Computed values

When rock-salt AgBr (space group Fm3̄m) (at 6 GPa) is calculated with GW (G₀W₀@PBE), the calculated smallest direct gap is 4.245 eV. In the lab, AgBr (phase not stated) at ambient pressure shows a smallest direct gap of 4.44 eV (4.2 K, exciton peak plus binding energy, optical absorption).
When SrCd (space group Pm3̄m) is calculated with PBE+SOC, the formation energy is -0.36 eV/atom.